DD-r2SCAN gives a Ca vacancy defect (v_Ca) in alpha-CaF2 (spin state with total moment 1 μB for defect charge -1 and 0 μB for defect charge -2) an E(-/2-) - E_VBM of 3.91 eV and an E_CBM - E(-/2-) of 8.85 eV.
r2SCAN meta-GGA gives a Ga atom (bonded to 4 O; 3.70 Å from the defect) at an O vacancy with one H 2.4 Å away (charge -1; as H on metal; the missing O was bonded to 1 Ga and 3 Zn; the metals nearest to the vacant site are Zn at 1.6 Å, Ga at 1.8 Å, Zn at 2.0 Å, Zn at 2.5 Å and Zn at 3.5 Å) in Ga-Zn-O in the amorphous phase (Ga:Zn at. ratio 1:2) (remark: not checked against measurements; a learned potential made the glass; metals trap two of the electrons, and in HSE06 such forms are almost never as stable as charge +1; without the cell's charged background, about 0.2 eV higher per unit of positive charge; with the core hole its sign may differ) a Ga 1s BE shift (initial state only) vs. mean Ga BE of the defect-free film of 0.02 eV and a Ga 1s binding energy shift without final-state effects, relative to the same atom in the absence of the defect of -0.09 eV.